Formula  Functional  Work of separation [J/m2]
TiN/HfO<sub>2</sub> (2.1 nm)/SiO<sub>2</sub> (0.7 nm) gate stack with 3 vacancies in the oxygen plane, 4 vacancies in the contact plane and 2 C in the second plane  GGA-PBE  9.07